Computed values

- monoclinic ZrO2(-111) hydroxylated to 4.5 bridged OH groups/nm², C atom (in C12H33HfN4; bonded to 3 H and C; one of 4 alike) of reacted Hf(NEtMe)4 (turned into C12H33HfN4 (with H from the slab, on O and Zr)), surface concentration Γ = 0.75 nm⁻²: r²SCAN ΔSCF on r²SCAN+rVV10 geometries (remark: its lab check passed, but had no case like this; other products may be lower) C 1s XPS binding energy referred to the vacuum level of the surface before adsorption and calibrated to a single measured peak 289.24 eV
- clean NiSi(010) slab (Miller indices referred to the Pnma cell with b shortest), C atom (bonded to 3 H and N; one of 3 alike) of intact adsorbed AlH3(NMe3), surface concentration Γ = 0.89 nm⁻²: RPBE ΔSCF on r²SCAN+rVV10 geometries (remark: its lab check passed, but had no case like this; the thin slab distorts; the surface is metastable, as it has a lower form; at best metastable, as a reacted form is lower; the hole is probably overscreened in this small cell) C 1s core-level binding energy relative to E_F (calibrated against one experimental peak) 287.44 eV